{"formula": "Sc2In2Al3GaO12", "sg": "R3", "xc": "GGA-PBE", "mixing enthalpy with respect to R3 ScInAl2O6 and R3 ScInGa2O6 [meV/atom]": 3.077}